Simulation summary

Calculations on wurtzite AlN co-doped with Zn (12.5% of cation sites) and Hf (12.5% of cation sites) (zero pressure, one Al₃₆Zn₆Hf₆N₄₈ SQS, single-domain state) with HSE06 (remark: not checked against measurements) yield a piezoelectric constant e33 of 2.17 C/m², a piezoelectric constant e31 of -0.74 C/m², a piezoelectric constant e15 of -0.28 C/m² and a piezoelectric constant e31,f of a clamped film of -1.72 C/m².
Calculations on GaN (wurtzite), B content 8.33% of cation sites ((0001) film, +3% biaxial strain, one Ga₄₄B₄N₄₈ SQS, single-domain) with PBEsol (remark: not checked against measurements) yield a piezoelectric constant e33 of 1.07 C/m², a piezoelectric constant e31 of -0.11 C/m², a piezoelectric constant e15 of -0.06 C/m² and a piezoelectric constant e31,f of a clamped film of -0.38 C/m².
With PBEsol, we obtain for GaN (wurtzite), Lu content 8.33% of cation sites ((0001) film, +2% biaxial strain, one Ga₄₄Lu₄N₄₈ SQS, single-domain) (remark: not checked against measurements) a piezoelectric constant e33 of 1.35 C/m², a piezoelectric constant e31 of -0.31 C/m², a piezoelectric constant e15 of -0.18 C/m² and a piezoelectric constant e31,f of a clamped film of -0.76 C/m².
Calculations on La-doped wurtzite AlN with La on 8.33% of cation sites, filling adjacent (0001) planes one after another (σ = 0, Al₄₄La₄N₄₈ supercell, monodomain) with PBEsol (remark: not checked against measurements) yield a piezoelectric constant e33 of 1.69 C/m², a piezoelectric constant e31 of -0.58 C/m², a piezoelectric constant e15 of -0.50 C/m² and a piezoelectric constant e31,f of a clamped film of -1.18 C/m².
With r2SCAN+rVV10, we obtain for wurtzite-type GaN containing O at 12.5% of anion sites and charge-balancing cation vacancies at 4.17% of cation sites (σ = 0, Ga₄₆N₄₂O₆ supercell, monodomain) (remark: not checked against measurements) a piezoelectric constant e33 of 0.81 C/m², a piezoelectric constant e31 of -0.44 C/m², a piezoelectric constant e15 of -0.32 C/m² and a piezoelectric constant e31,f of a clamped film of -0.64 C/m².
With r2SCAN, we obtain for wurtzite Al₀.₇₅Sc₀.₂₅N with Ca on 6.25% of the cation sites and compensating vacancies on 2.08% of the N sites (zero pressure, one Al₃₃Sc₁₂Ca₃N₄₇ SQS, single-domain state) (remark: not checked against measurements) a piezoelectric constant e33 of 2.76 C/m², a piezoelectric constant e31 of -0.50 C/m², a piezoelectric constant e15 of -0.31 C/m² and a piezoelectric constant e31,f of a clamped film of -2.02 C/m².
With r2SCAN, we obtain for Ga₀.₇₅Sc₀.₂₅N (wurtzite), La content 16.7% of cation sites (zero pressure, one Ga₂₈Sc₁₂La₈N₄₈ SQS, single-domain state) (remark: not checked against measurements) a piezoelectric constant e33 of 1.60 C/m², a piezoelectric constant e31 of -0.55 C/m², a piezoelectric constant e15 of -0.43 C/m² and a piezoelectric constant e31,f of a clamped film of -1.38 C/m².
With PBEsol, we obtain for Ga₀.₇₅Sc₀.₂₅N (wurtzite), Al content 33.3% of cation sites (zero pressure, one Ga₂₀Al₁₆Sc₁₂N₄₈ SQS, single-domain state) (remark: not checked against measurements) a piezoelectric constant e33 of 1.85 C/m², a piezoelectric constant e31 of -0.61 C/m², a piezoelectric constant e15 of -0.28 C/m² and a piezoelectric constant e31,f of a clamped film of -1.51 C/m².
Calculations on wurtzite AlN with Sc on 27.1% of the cation sites ((0001) film at +1% biaxial strain, one quasi-random Al35Sc13N48 cell, single domain) with PBEsol (remark: not checked against measurements) yield a piezoelectric constant e33 of 2.75 C/m², a piezoelectric constant e31 of -0.73 C/m², a piezoelectric constant e15 of -0.21 C/m² and a piezoelectric constant e31,f of a clamped film of -2.58 C/m².
With LDA, we obtain for Al₀.₇₅Sc₀.₂₅N (wurtzite), B content 8.33% of cation sites ((0001) film, +3% biaxial strain, one Al₃₂Sc₁₂B₄N₄₈ SQS, single-domain) (remark: not checked against measurements) a piezoelectric constant e33 of 3.62 C/m², a piezoelectric constant e31 of -0.56 C/m², a piezoelectric constant e15 of -0.08 C/m² and a piezoelectric constant e31,f of a clamped film of -3.43 C/m².
With r2SCAN, we obtain for GaN (wurtzite), Gd content 8.33% of cation sites ((0001) film, -1% biaxial strain, one Ga₄₄Gd₄N₄₈ SQS, single-domain) (remark: not checked against measurements) a piezoelectric constant e33 of 0.81 C/m², a piezoelectric constant e31 of -0.54 C/m², a piezoelectric constant e15 of -0.35 C/m² and a piezoelectric constant e31,f of a clamped film of -0.80 C/m².
Calculations on polar orthorhombic (Pca21) Hf0.5Zr0.5O2 with Sc on 6.25% of the cation sites and compensating vacancies on 1.56% of the O sites ((001) film at 0% biaxial strain, one quasi-random Hf15Zr15Sc2O63 cell, single domain, axis 1 the long one and 3 along the polarization as counted from fluorite) with PBEsol (remark: not checked against measurements) yield a piezoelectric constant e33 of -1.26 C/m², a piezoelectric constant e31 of -1.28 C/m², a piezoelectric constant e32 of -1.44 C/m², a piezoelectric constant e15 of -0.20 C/m² and a piezoelectric constant e24 of 0.70 C/m².
Calculations on polar orthorhombic (Pca21) ZrO2 with Si on 6.25% of the cation sites and uncompensated vacancies on 3.12% of the O sites (stress-free, one quasi-random Zr30Si2O62 cell, single domain, axis 1 the long one and 3 along the polarization as counted from fluorite) with HSE06 (remark: not checked against measurements) yield a piezoelectric constant e33 of -1.21 C/m², a piezoelectric constant e31 of -1.44 C/m², a piezoelectric constant e32 of -1.12 C/m², a piezoelectric constant e15 of -0.21 C/m² and a piezoelectric constant e24 of 0.61 C/m².
With LDA, we obtain for wurtzite GaN co-doped with Mg (8.33% of cation sites) and Ta (4.17% of cation sites) (zero pressure, one Ga₄₂Mg₄Ta₂N₄₈ SQS, single-domain state) (remark: not checked against measurements) a piezoelectric constant e33 of 0.97 C/m², a piezoelectric constant e31 of -0.46 C/m², a piezoelectric constant e15 of -0.31 C/m² and a piezoelectric constant e31,f of a clamped film of -0.74 C/m².
With PBEsol, we obtain for La,Si-codoped polar orthorhombic (Pca2_1) Hf₀.₅Zr₀.₅O₂ with La on 12.5% and Si on 6.25% of the cation sites and compensating vacancies on 3.12% of the O sites (fully relaxed (zero stress), one Hf₁₃Zr₁₃La₄Si₂O₆₂ SQS realization, single ferroelectric domain, Voigt axes 1 ∥ long lattice vector and 3 ∥ P counted from fluorite) (remark: not checked against measurements; functionals disagree widely) a piezoelectric constant e33 of 0.21 C/m².
Calculations on wurtzite AlN with Be on 4.17% of the cation sites and O on 4.17% of the anion sites (stress-free, one quasi-random Al46Be2N46O2 cell, single domain) with r2SCAN (remark: not checked against measurements) yield a piezoelectric constant e33 of 1.49 C/m², a piezoelectric constant e31 of -0.51 C/m², a piezoelectric constant e15 of -0.26 C/m² and a piezoelectric constant e31,f of a clamped film of -0.91 C/m².
Calculations on wurtzite GaN with Zn on 6.25% of the cation sites and W on 2.08% of the cation sites (stress-free, one quasi-random Ga44Zn3WN48 cell, single domain) with r2SCAN+rVV10 (remark: not checked against measurements) yield a piezoelectric constant e33 of 0.78 C/m², a piezoelectric constant e31 of -0.45 C/m², a piezoelectric constant e15 of -0.29 C/m² and a piezoelectric constant e31,f of a clamped film of -0.65 C/m².
With PBEsol, we obtain for polar orthorhombic (Pca21) HfO2 with Y on 6.25% of the cation sites and Ta on 6.25% of the cation sites ((001) film at +2% biaxial strain, one quasi-random Hf28Y2Ta2O64 cell, single domain, axis 1 the long one and 3 along the polarization as counted from fluorite) (remark: not checked against measurements) a piezoelectric constant e33 of -2.05 C/m², a piezoelectric constant e31 of -3.04 C/m², a piezoelectric constant e32 of -1.82 C/m², a piezoelectric constant e15 of -0.59 C/m² and a piezoelectric constant e24 of 0.48 C/m².
With r2SCAN, we obtain for wurtzite AlN co-doped with Mg (25% of cation sites) and Si (25% of cation sites) (zero pressure, one Al₂₄Mg₁₂Si₁₂N₄₈ SQS, single-domain state) (remark: not checked against measurements) a piezoelectric constant e33 of 1.42 C/m², a piezoelectric constant e31 of -0.53 C/m², a piezoelectric constant e15 of -0.26 C/m² and a piezoelectric constant e31,f of a clamped film of -0.97 C/m².
With LDA, we obtain for polar o-ZrO₂ with 6.25% of the cations replaced by Sr and 3.12% of the O sites left vacant as compensation (fully relaxed (zero stress), one Zr₃₀Sr₂O₆₂ SQS realization, single ferroelectric domain, Voigt axes 1 ∥ long lattice vector and 3 ∥ P counted from fluorite) (remark: not checked against measurements) a piezoelectric constant e33 of -1.73 C/m², a piezoelectric constant e31 of -0.70 C/m², a piezoelectric constant e32 of -1.95 C/m², a piezoelectric constant e15 of -0.14 C/m² and a piezoelectric constant e24 of 0.64 C/m².
Calculations on polar Pca2₁ HfO₂ with anion-site N at 3.12% and charge-compensating O vacancies at 1.56% of the O sites (film orientation: (111), biaxial strain: 0%, cell: Hf₃₂O₆₁N₂, single domain, long axis: 1, polarization direction (fluorite reference): 3) with r2SCAN (remark: not checked against measurements) yield a piezoelectric constant e33 of -1.02 C/m², a piezoelectric constant e31 of -1.64 C/m², a piezoelectric constant e32 of -1.31 C/m², a piezoelectric constant e15 of -0.25 C/m² and a piezoelectric constant e24 of 0.59 C/m².
With LDA, we obtain for polar o-HfO₂ with 6.25% of the cations replaced by Gd and 1.56% of the O sites left vacant as compensation (ε_biax = +3%, (111) film, one Hf₃₀Gd₂O₆₃ SQS, monodomain, axes: 1 long, 3 along P (P = 0 in fluorite)) (remark: not checked against measurements; functionals disagree widely) a piezoelectric constant e33 of -1.80 C/m².
Calculations on polar o-ZrO₂ with 18.8% of the cations replaced by Gd and 4.69% of the O sites left vacant as compensation (fully relaxed (zero stress), one Zr₂₆Gd₆O₆₁ SQS realization, single ferroelectric domain, Voigt axes 1 ∥ long lattice vector and 3 ∥ P counted from fluorite) with r2SCAN (remark: not checked against measurements; the polar phase is strongly distorted; a more distorted form of the stress-free polar phase is lower; linear only in small strains; functionals disagree widely) yield a piezoelectric constant e33 of -0.28 C/m².
With r2SCAN+rVV10, we obtain for non-centrosymmetric orthorhombic HfO₂ (Pca2_1) with a cation-site Al fraction of 12.5%, a compensating O-site vacancy fraction of 3.12% and the dopants filling neighbouring cation sheets one at a time perpendicular to the a direction (zero stress, Hf₂₈Al₄O₆₂ supercell, single domain, axis 1 ∥ long axis, axis 3 ∥ P (fluorite reference)) (remark: not checked against measurements) a piezoelectric constant e33 of -2.08 C/m², a piezoelectric constant e31 of -1.99 C/m², a piezoelectric constant e32 of -1.49 C/m², a piezoelectric constant e15 of -0.26 C/m² and a piezoelectric constant e24 of 0.58 C/m².